Task: estimate the r2SCAN result for rhombohedral Ga4O10Sc3 (R-3m, No. 166).
Answer: ρ 4.85 g/cc, ΔE vs. competing phases 93 meV atom⁻¹, cohesive energy of the solid 5.79 eV per atom and DOS at the Fermi level 0.07 per eV per atom

Task: estimate the r2SCAN result for rhombohedral AgAl4F24Na11 (R3, No. 146).
Answer: ρ 3.22 g/cc, ΔE vs. competing phases 14 meV atom⁻¹ and cohesive energy of the solid 4.55 eV per atom

Q: What does r2SCAN give for LuZr2NbO8 (C2)?
A: The ρ is 6.90 g/cc, the ΔE vs. competing phases is 28 meV atom⁻¹ and the cohesive energy of the solid is 7.29 eV per atom.

Task: estimate the r2SCAN result for orthorhombic magnesium gallate (Pnma, No. 62).
Answer: ρ 5.72 g/cc, ΔE vs. competing phases 125 meV atom⁻¹ and cohesive energy of the solid 4.95 eV per atom
Experimentally, MgGa2O4 (spinel, Fd-3m) has a density of 5.298 g/cm³ (X-ray density).

Task: estimate the r2SCAN result for hexagonal AlBeY (P-6m2, No. 187).
Answer: ρ 3.64 g/cc, cohesive energy of the solid 4.14 eV per atom and DOS at the Fermi level 0.242 per eV per atom

Q: What does r2SCAN+rVV10 give for tetragonal thorium oxyselenide (P4/nmm, No. 129)?
A: The ρ is 9.52 g/cc, the ΔE vs. competing phases is -109 meV atom⁻¹ and the cohesive energy of the solid is 7.24 eV per atom.
When it is measured, the density is 9.49 g/cm³ (PbFCl type, X-ray density, X-ray diffraction).

Q: What does r2SCAN+rVV10 give for cubic CuSc2Zn (Fm-3m, No. 225)?
A: The ρ is 5.18 g/cc, the ΔE vs. competing phases is 12 meV atom⁻¹, the cohesive energy of the solid is 3.88 eV per atom and the DOS at the Fermi level is 0.68 per eV per atom.

Q: What does r2SCAN give for normal spinel magnesium orthostannate?
A: The ρ is 4.88 g/cc, the ΔE vs. competing phases is 37 meV atom⁻¹ and the cohesive energy of the solid is 5.05 eV per atom.
When it is measured, the density is 4.74 g/cm³.

Q: What does r2SCAN give for trigonal BaI12Rb12Sn5 (P3m1, No. 156)?
A: The ρ is 3.85 g/cc, the ΔE vs. competing phases is 27 meV atom⁻¹, the cohesive energy of the solid is 2.84 eV per atom and the DOS at the Fermi level is 0.07 per eV per atom.

Q: What does r2SCAN+U give for orthorhombic copper(I) oxide (Cmce, No. 64)?
A: The ρ is 6.35 g/cc and the ΔE vs. competing phases is 71 meV atom⁻¹.
Measurements on Cu2O (cuprite, Pn-3m) find a density of 6.1 g/cm³ (specific gravity).

Q: What does r2SCAN give for rhombohedral BiLiS2 (R-3m, No. 166)?
A: The ρ is 5.40 g/cc, the ΔE vs. competing phases is -5 meV atom⁻¹ and the cohesive energy of the solid is 3.29 eV per atom.

Q: What does r2SCAN+rVV10 give for Mg2ZnAs2 (Ibca) (no spin)?
A: The ρ is 3.95 g/cc and the cohesive energy of the solid is 2.85 eV per atom.

Task: estimate the r2SCAN result for CrSb2 (C2/c).
Answer: ρ 6.42 g/cc, ΔE vs. competing phases 163 meV atom⁻¹, cohesive energy of the solid 2.79 eV per atom and DOS at the Fermi level 0.34 per eV per atom
In experiments on CrSb2 (loellingite, Pnnm), the density is 7.24 g/cm³.

Q: What does r2SCAN+D4 give for monoclinic AlDy2ScSe5Te (Cm, No. 8)?
A: The ρ is 6.45 g/cc and the ΔE vs. competing phases is 60 meV atom⁻¹.

Q: What does r2SCAN+rVV10 give for monoclinic AgAsCuP3 (P21/c, No. 14)?
A: The ρ is 5.27 g/cc and the cohesive energy of the solid is 3.57 eV per atom.

Q: What does r2SCAN give for orthorhombic Os2PtRe7 (Amm2, No. 38)?
A: The ρ is 21.47 g/cc, the ΔE vs. competing phases is 36 meV atom⁻¹, the cohesive energy of the solid is 7.59 eV per atom and the DOS at the Fermi level is 0.67 per eV per atom.

Q: What does r2SCAN+U give for TiNbO3N (Amm2)?
A: The ρ is 5.00 g/cc and the ΔE vs. competing phases is 92 meV atom⁻¹.

Q: What does r2SCAN give for Lu2O3 (Ia-3)?
A: The ρ is 9.41 g/cc, the ΔE vs. competing phases is -599 meV atom⁻¹ and the cohesive energy of the solid is 7.24 eV per atom.
When it is measured, the density is 9.42 g/cm³ (cubic, 293 K).

Task: estimate the r2SCAN result for rhombohedral Li6Mg11Y2 (R-3m, No. 166).
Answer: ρ 1.88 g/cc, ΔE vs. competing phases 67 meV atom⁻¹, cohesive energy of the solid 1.93 eV per atom and DOS at the Fermi level 0.62 per eV per atom

Task: estimate the SCAN result for hexagonal CdHg3O6Sr2 (P63/mcm, No. 193).
Answer: ρ 7.30 g/cc

Q: What does r2SCAN give for Ba3Hf2O7 (I4/mmm)?
A: The ρ is 7.70 g/cc, the ΔE vs. competing phases is -1 meV atom⁻¹ and the cohesive energy of the solid is 6.75 eV per atom.

Task: estimate the r2SCAN result for orthorhombic Ge3O8Ti (Immm, No. 71).
Answer: ρ 5.65 g/cc, ΔE vs. competing phases 29 meV atom⁻¹ and cohesive energy of the solid 5.39 eV per atom

Task: estimate the r2SCAN result for orthorhombic BiLa3O7 (Cmcm, No. 63).
Answer: ρ 7.09 g/cc and cohesive energy of the solid 6.01 eV per atom

Q: What does r2SCAN+U give for tetragonal Ca2Cl2Cu3O4 (I4/mmm, No. 139)?
A: The ρ is 3.87 g/cc and the ΔE vs. competing phases is 35 meV atom⁻¹.

Q: What does r2SCAN+rVV10 give for Sb2Se3 (C2/m) (no spin)?
A: The ρ is 5.75 g/cc and the cohesive energy of the solid is 3.01 eV per atom.
Measurements on Sb2Se3 (Pnma) find a cohesive energy of 2.82 eV per atom (heats of formation). Measurements on Sb2Se3 (orthorhombic, Pnma) find a density of 5.81 g/cm³ (298 K).

Task: estimate the r2SCAN result for CuBO2 (I-42d).
Answer: ρ 5.51 g/cc, ΔE vs. competing phases 232 meV atom⁻¹ and cohesive energy of the solid 5.54 eV per atom

Q: What does r2SCAN+rVV10 give for PbBi8Se (Imm2)?
A: The ρ is 9.51 g/cc, the ΔE vs. competing phases is 54 meV atom⁻¹, the cohesive energy of the solid is 2.70 eV per atom and the DOS at the Fermi level is 0.06 per eV per atom.

Task: estimate the r2SCAN result for Ag (Cmcm).
Answer: ρ 10.25 g/cc, ΔE vs. competing phases 32 meV atom⁻¹, cohesive energy of the solid 2.84 eV per atom and DOS at the Fermi level 0.27 per eV per atom
As measured, Ag (Fm-3m) has a cohesive energy of 284 kJ/mol, or 2.94 eV per atom (0 K). As measured, Ag (cubic close-packed, Fm-3m) has a density of 10.5 g/cm³.

Task: estimate the r2SCAN+U result for Cu2Zn3(AsO4)3 (P-1).
Answer: ρ 4.58 g/cc

Q: What does r2SCAN give for monoclinic Cu4Ge11Te13 (Cm, No. 8)?
A: The ρ is 6.17 g/cc, the ΔE vs. competing phases is 82 meV atom⁻¹ and the cohesive energy of the solid is 3.14 eV per atom.

Task: estimate the r2SCAN+rVV10 result for trigonal cadmium perrhenate (P-3m1, No. 164).
Answer: ρ 6.20 g/cc, ΔE vs. competing phases -118 meV atom⁻¹ and cohesive energy of the solid 5.29 eV per atom
In the lab, CdRe2O8 (phase not stated) shows a density of 5.99 g/cm³.

Q: What does r2SCAN give for TiVFe4Si2 (R-3m) (no spin)?
A: The ρ is 7.13 g/cc, the cohesive energy of the solid is 5.06 eV per atom and the DOS at the Fermi level is 1.238 per eV per atom.